## dissociation of adsorbed TiCl<sub>3</sub> into adsorbed TiCl<sub>2</sub> and Cl on the Si/Ti-terminated Ti<sub>5</sub>Si<sub>3</sub>(0001) surface
RPBE//rev-vdW-DF2 results
remark: this method puts whole depositions too far uphill; the program warned about an electronic state
reaction energy with each species adsorbed separately: -0.45 eV

## decomposition of surface-bound CH<sub>3</sub>CH<sub>2</sub>I to surface-bound CH<sub>3</sub>CHI and H on Mo(110) with 10.7 coadsorbed F atoms per nm², surface cell area 1.12 nm²
RPBE//rev-vdW-DF2 results
remark: not checked against measurements; the layer rearranges into a higher form than its reference, and a lower one may exist; an adsorbed state may be short-lived; the layer has a lower arrangement that the search missed
reaction energy with each species adsorbed separately: 0.53 eV

## unpassivated, adsorbate-free Ge(001) surface, 2×1, reaction SiH4(g) → SiH3* + H* (dissociative adsorption; SiH3 goes to the Ge atom and H to the B atom) at the two atoms of one dimer (bare Ge and bare B), 2.56 nm² surface cell
HSE06-D3(BJ)//r²SCAN+rVV10 results
remark: not checked against measurements
E(product) − E(separated reactants): -1.89 eV

## reaction H2* → 2 H* on Si-terminated MnP-type RhSi(011) (axes b < a < c) precovered with 15.2 H per nm², surface cell area 1.58 nm²
RPBE//rev-vdW-DF2 results
remark: not checked against measurements
reaction energy with each species adsorbed separately: 0.29 eV

## unpassivated, adsorbate-free Si(001) surface, 2×1, reaction C (second layer) + Si (top layer) → C (top layer) + Si (second layer) (direct exchange between the top two layers; the two bonded atoms swap places directly, with no adatom or vacancy to help), 2.36 nm² surface cell
r²SCAN+rVV10 results
remark: not checked against measurements; a bare dimer is flat rather than buckled in some state; the reference surface relaxed to a lower form
energy change of the reaction: -0.46 eV
reaction energy to the product, at the best site found: -0.55 eV

## formation of SiHCl<sub>2</sub>* and H* from SiH<sub>2</sub>Cl<sub>2</sub>* on the Ni/Si-terminated NiSi(111) slab with CO preadsorbed at a surface density of 8.6 nm⁻², surface cell area 1.16 nm²
r²SCAN+rVV10//rev-vdW-DF2 results
remark: not checked against measurements; the surface itself rearranges; the layer rearranges into a higher form than its reference, and a lower one may exist
reaction energy with each species adsorbed separately: -0.05 eV

## step SiH<sub>3</sub>Cl* → SiH<sub>3</sub>* + Cl* on EtCp-precovered CoSi(100) (Co/Si termination, 1.9 EtCp nm⁻²), surface cell area 1.56 nm²
RPBE//rev-vdW-DF2 results
remark: not checked against measurements; it may split as it lands
reaction energy with each species adsorbed separately: -0.17 eV

## bare hexagonal La2O3(0001), etch step HF(g) → F (on 1 La) + H (on 1 O) (HF splitting its H-F bond, starting over La and O), 1.20 nm² cell
RPBE//r²SCAN+rVV10 results
remark: not checked against measurements
energy change on forming the product from the separated reactants: -0.98 eV

## splitting of Mo(PF<sub>3</sub>)<sub>4</sub>* into Mo(PF<sub>3</sub>)<sub>3</sub>* and PF<sub>3</sub>* on the Mo<sub>5</sub>Si<sub>3</sub>(110) surface with silicon as the outermost layer
RPBE//rev-vdW-DF2 results
remark: this method puts whole depositions too far uphill
reaction energy with each species adsorbed separately: -0.66 eV

## the reaction Rh(MeCp)* → Rh(cyclo[C(CH2)CHCHCHCH])* + H* on Rh(211) precovered with 5.6 O per nm², 1.07 nm² cell
optB88-vdW//rev-vdW-DF2 results
remark: this method puts whole depositions too far uphill; the search may have missed a lower arrangement of the layer
reaction energy with each species adsorbed separately: -0.02 eV

## the reaction N2O* → N2* + O* on Ir(111) precovered with 9.7 O per nm², 1.03 nm² cell
rev-vdW-DF2 results
remark: not checked against measurements; the search may have missed a lower arrangement of the layer
reaction energy with each species adsorbed separately: -1.01 eV

## the reaction CH3CCC* → CH2CCC* + H* on Co/Si-terminated CoSi2(110)
r²SCAN+rVV10//rev-vdW-DF2 results
remark: not checked against measurements
reaction energy with each species adsorbed separately: 0.24 eV

## (111) surface of diamond covered with hydrogen except at the reaction site, reaction SiH2(g) → SiH2* (addition to dangling bonds; one Si atom bonds to the bare site) at a bare C atom, H* on an C next to the site, 0.88 nm² cell
HSE06-D3(BJ)//r²SCAN+rVV10 results
remark: not checked against measurements; a structure isn't fully relaxed
E(product) − E(separated reactants): -2.81 eV

## dissociation of adsorbed Al(CH<sub>3</sub>)<sub>2</sub>F into Al(CH<sub>3</sub>)<sub>2</sub>* and F* on Al-terminated ZrAl<sub>3</sub>(110) (D0₂₃ structure)
RPBE//rev-vdW-DF2 results
remark: this method puts whole depositions too far uphill
reaction energy with each species adsorbed separately: 0.24 eV

## H-covered GaN(0001), reaction GeH4(g) + H* → GeH3* + H2(g) (exchange with a surface group; the molecule's H atom bonds to the surface group's H atom, and the rest of the molecule stays on the surface) at a surface Ga atom, H on three top atoms in four, 1.05 nm² cell
r²SCAN+rVV10 results
remark: not checked against measurements
E(adsorbed products) − E(separated reactants), before desorption: -0.39 eV
energy of desorption of the gaseous product: -0.04 eV

## the reaction Al(C2H5)2(acac)* → Al(C2H5)(acac)* + C2H5* on Al-terminated NiAl(100), acac: acetylacetonate
rev-vdW-DF2 results
remark: this method puts whole depositions too far uphill
reaction energy with each species adsorbed separately: -0.74 eV

## adsorbed CH<sub>3</sub>OH → adsorbed CH<sub>3</sub>O + adsorbed H on Ru(0001) bearing 3.1 Me-amd ligands per nm², 1.59 nm² cell, Me-amd: N,N'-dimethylacetamidinate
RPBE//rev-vdW-DF2 results
remark: not checked against measurements
reaction energy with each species adsorbed separately: 0.79 eV

## CH<sub>3</sub>CCHNCH<sub>3</sub>* → CH<sub>3</sub>NCHCCH<sub>2</sub>* + H* on Al/Cu-terminated θ-CuAl<sub>2</sub>(101)
r²SCAN+rVV10//rev-vdW-DF2 results
remark: not checked against measurements; the surface itself rearranges
reaction energy with each species adsorbed separately: 0.00 eV

## anatase TiO<sub>2</sub>(001) ALD starting surface with 4.7 terminal hydroxyls (OH) per nm², reaction O-H* + TiI4 → O-TiI3* + HI (first ligand exchange), 1.28 nm² surface cell
RPBE//r²SCAN+rVV10 results
remark: not checked against measurements
energy change on going from the separated reactants to the separated products: 0.52 eV
energy of reaction from isolated reactants to isolated products, at the best site identified: 0.41 eV
E(adsorbed products) − E(separated reactants), before desorption: 0.63 eV
energy of desorption of the gaseous product: -0.11 eV

## dissociation of adsorbed Mo(NH<sub>3</sub>)P(PF<sub>3</sub>)<sub>2</sub> into adsorbed Mo(NH<sub>3</sub>)(PF<sub>3</sub>)<sub>2</sub> and P on Mo/N-terminated β-Mo<sub>2</sub>N(001)
optB88-vdW//rev-vdW-DF2 results
remark: this method puts whole depositions too far uphill
reaction energy with each species adsorbed separately: 0.12 eV

## the reaction SiBr3Cl* → SiBr2Cl* + Br* on Si-terminated HfSi(210) (axes b < c < a)
rev-vdW-DF2 results
remark: not checked against measurements
reaction energy with each species adsorbed separately: -2.41 eV

## hydrogen-passivated Si(100)-2×1 surface with one hydrogen atom on each dimer atom, etch step (*Si)2(*SiH)CH + H2O2(g) → (*Si)(*SiH)CH(OH) + *Si(OH) (H2O2 breaking the C-Si back bond; C in place of the reacting Si atom), 1.18 nm² surface cell
RPBE//r²SCAN+rVV10 results
remark: not checked against measurements
energy change on forming the product from the separated reactants: -1.86 eV

## otherwise clean InP(110), reaction H2(g) + Cl* → H* + HCl(g) (exchange with a surface group; the molecule's H atom bonds to the surface group's Cl atom, and the rest of the molecule stays on the surface) at a surface In atom, a neighbouring P bears H, 1.47 nm² cell
r²SCAN+rVV10 results
remark: not checked against measurements
energy change on going from the separated reactants to the separated products: 1.25 eV

## β2(2×4) reconstruction of otherwise bare InAs(001), reaction H* + H* → H2(g) (recombinative desorption) at a threefold atom at the trench's edge and the dimer atom that it bears (In-H and As-H), 2.96 nm² surface cell
rev-vdW-DF2//r²SCAN+rVV10 results
remark: not checked against measurements
energy of reaction to the separated products: -0.16 eV
pre-desorption reaction energy (to adsorbed products): -0.21 eV
energy of desorption of the gaseous product: 0.05 eV

## ruthenium–ligand bond scission Ru(CH<sub>3</sub>C(CH)C(CH<sub>2</sub>)CH<sub>3</sub>)* → Ru* + CH<sub>3</sub>C(CH)C(CH<sub>2</sub>)CH<sub>3</sub>* on Al/Ru-terminated RuAl(110)
r²SCAN+rVV10//rev-vdW-DF2 results
remark: this method puts whole depositions too far uphill; the slab's lower magnetic state isn't used
reaction energy with each species adsorbed separately: 0.22 eV

## the reaction Ti(CH3)2(Cp)* → Ti(CH3)2* + (Cp)* on Si/Ti-terminated C54-TiSi2(131) (axes a < b < c)
r²SCAN+rVV10//rev-vdW-DF2 results
remark: this method puts whole depositions too far uphill
reaction energy with each species adsorbed separately: -0.40 eV

## SiH<sub>3</sub>–Cl bond-breaking step SiH<sub>3</sub>Cl* → SiH<sub>3</sub>* + Cl* on Ni-terminated δ-Ni<sub>2</sub>Si(100) (b < a < c) with 13.4 Si nm⁻² preadsorbed, surface cell area 1.05 nm²
r²SCAN+rVV10//rev-vdW-DF2 results
remark: not checked against measurements; the surface itself rearranges
reaction energy with each species adsorbed separately: -1.87 eV

## bond cleavage in adsorbed MoOI<sub>4</sub> yielding MoOI<sub>3</sub>* + I* on the Mo/Si termination of tetragonal MoSi<sub>2</sub>(110)
rev-vdW-DF2 results
remark: this method puts whole depositions too far uphill
reaction energy with each species adsorbed separately: -0.52 eV

## amorphous phase of TiSi<sub>2</sub>O<sub>6</sub>, reaction Ti-O + NH3 → Ti-NH2 + H-O of one molecule with one Ti-O bond, one representative site, d(Ti–O) = 1.79 Å, ∠Ti–O–Ti = 120°, attacked Ti bound to 5 O, leaving O to 2 Ti
rev-vdW-DF2 on r²SCAN+rVV10 geometries results
remark: the same calculation in r2SCAN+rVV10 missed its lab check on reaction energies; a learned potential made the glass; other bonds change too; the search is unsure in glasses with a metal; the attacked bond doesn't fully break
reaction energy ΔE referenced to the isolated molecule and the bare glass, negative if favorable: 0.45 eV

## reaction TaH(Cp)* → TaH* + (Cp)* on N-terminated ε-TaN(10-11)
r²SCAN+rVV10//rev-vdW-DF2 results
remark: this method puts whole depositions too far uphill
reaction energy with each species adsorbed separately: 1.08 eV

## reaction Al(EtCp)(CH3)* → Al(EtCp)* + CH3* on Al-terminated Ni2Al3(10-11)
optB88-vdW//rev-vdW-DF2 results
remark: this method puts whole depositions too far uphill; an adsorbate's ring lies on the surface, and has nearly left its metal
reaction energy with each species adsorbed separately: -0.37 eV

## otherwise H-covered InN(0001), reaction CH3* + H* → CH2* + H2(g) (elimination from an adsorbed fragment; the group's H leaves with the other site's H) at two neighbouring top atoms (In-CH3 and In-H), H on three top atoms in four, 1.30 nm² cell
RPBE//r²SCAN+rVV10 results
remark: not checked against measurements
energy of reaction to the separated products: 1.37 eV
reaction energy to infinitely separated products (best site among those sampled): 1.29 eV
pre-desorption reaction energy (to adsorbed products): 1.41 eV
energy of desorption of the gaseous product: -0.05 eV